crystal  method  energy relative to the starting structure [eV]
Si: the Si(001) surface with 1 F, 1 Si and 1 H added, structure 3e5430  Ours   (PBEsol)  -1.32
HfO2: monoclinic HfO2 with 1 Si and 2 H added, and 1 Hf and 1 O removed, in charge state −2, structure 8388d7  Ours   (PBEsol)  -0.48